Simulation summary

CsRbZrF$_6$ (P$\bar{3}$m1), -1.5% uniaxial strain along [1-100] / r²SCAN / mean atomic volume: 18 Å³ per atom
Fe2Ni2N (Cmmm) / LDA / net magnetic moment μ: 0.9 μB/atom